DFT results

1. gaseous CoF4⁺, septet, cation of: cobalt tetrafluoride: r²SCAN-D4//ωB97X-D3(BJ) (remark: a ground state's spin is unsure) electronic energy of the singlet relative to the septet -0.43 eV